Computed values

Q: What does r²SCAN give for La2(CN2)NCl (space group Cmmm)?
A: The density is 4.77 g/cm³, the energy above competing phases is -94 meV/atom and the cohesive energy is 6.05 eV/atom.

Task: estimate the r²SCAN result for CaScPd2 (space group Fm-3m).
Answer: density 6.39 g/cm³, energy above competing phases 83 meV/atom, cohesive energy 4.31 eV/atom and states at Fermi level 0.52 per eV per atom

Task: estimate the r²SCAN result for Ti4TaIr (space group C2/m).
Answer: density 9.59 g/cm³, energy above competing phases 20 meV/atom, cohesive energy 6.03 eV/atom and states at Fermi level 1.08 per eV per atom

Task: estimate the r²SCAN result for ordered Mg0.5Cd0.5SiAs2 (space group I-4).
Answer: density 4.32 g/cm³, energy above competing phases -2 meV/atom and cohesive energy 3.26 eV/atom

Q: What does r²SCAN give for AlSiTe (space group P-3m1)?
A: The density is 3.61 g/cm³, the energy above competing phases is 3 meV/atom and the cohesive energy is 3.82 eV/atom.

Q: What does r²SCAN give for CuSb (space group P6_3/mmc)?
A: The density is 7.97 g/cm³, the energy above competing phases is 38 meV/atom and the states at Fermi level is 0.44 per eV per atom.

Task: estimate the r²SCAN result for Sc4N3 (space group R-3m).
Answer: density 3.94 g/cm³, energy above competing phases 12 meV/atom, cohesive energy 6.22 eV/atom and states at Fermi level 0.25 per eV per atom

Task: estimate the r²SCAN result for SrTiN2 (space group P4/nmm).
Answer: density 4.65 g/cm³ and energy above competing phases -129 meV/atom

In the lab, SiS (phase not stated) shows a density of 1.853 g/cm³ (288 K).
Q: What does r2SCAN+D4 give for silicon monosulfide (space group Cmc2_1)?
A: The density is 2.24 g/cm³ and the energy above competing phases is 76 meV/atom.

Q: What does r2SCAN+rVV10 give for CsLiF2 (space group C2/c)?
A: The density is 4.29 g/cm³, the energy above competing phases is -4 meV/atom and the cohesive energy is 4.11 eV/atom.

Q: What does r²SCAN give for NbV2S (space group Cmcm)?
A: The density is 6.89 g/cm³, the energy above competing phases is 50 meV/atom, the cohesive energy is 5.32 eV/atom and the states at Fermi level is 0.88 per eV per atom.

Q: What does r²SCAN give for BeB2C2 (space group Pmmn)?
A: The density is 2.33 g/cm³, the energy above competing phases is 12 meV/atom and the cohesive energy is 6.43 eV/atom.

Q: What does r²SCAN give for magnesium manganese silicate (space group Imma)?
A: The density is 4.00 g/cm³, the energy above competing phases is 222 meV/atom and the cohesive energy is 5.52 eV/atom.

Task: estimate the r²SCAN result for Sr2NiTaO6 (space group I4/m).
Answer: density 7.07 g/cm³, energy above competing phases 28 meV/atom, cohesive energy 6.07 eV/atom and states at Fermi level 0.08 per eV per atom

Task: estimate the r²SCAN result for HfGa4C4 (space group P-3m1).
Answer: density 7.59 g/cm³, energy above competing phases 351 meV/atom, cohesive energy 5.24 eV/atom and states at Fermi level 0.10 per eV per atom

Q: What does r2SCAN+rVV10 give for AgCuHgSiS4 (space group I-4)?
A: The density is 5.38 g/cm³, the energy above competing phases is 7 meV/atom and the cohesive energy is 3.58 eV/atom.